Computed values

compound & system & functional & remark & quadrupole coupling C_Q of ⁶⁷Zn [MHz] & field-gradient asymmetry η \\
\hline
non-crystalline InGaZnO$_4$ & Zn atom (bonded to 4 O; 3.95 Å from the defect) at an O vacancy holding one H (charge +1; as H on metal; the missing O was bonded to 2 Ga and 1 Zn; nearest metals Zn at 2.2 Å, Ga at 2.2 Å, Ga at 2.4 Å, Zn at 2.8 Å and Ga at 3.2 Å) & DFT (r2SCAN) & such values missed their lab check; a learned potential made the glass & -23.8 & 0.74 \\